Simulation summary

## intermetallic Ti2Ni9Zn (No. 123)
DFT (r2SCAN) results
shear modulus: 99.7 GPa
Young's modulus: 258 GPa
Poisson ratio: 0.29
density: 8.48 g/cm³
hydrostatic bulk modulus: 207 GPa
universal anisotropy index: 0.74